Computed values

Ag at the Σ27 (115) symmetric tilt grain boundary (tilt axis [1-10]) in fcc Cu, substitutional at a Cu site 2.6 Å from the GB plane, one solute per 1.00 nm² | DFT (r2SCAN) (remark: this method missed its lab check) | segregation energy relative to a substitutional site in bulk Cu (negative = favorable segregation) -0.07 eV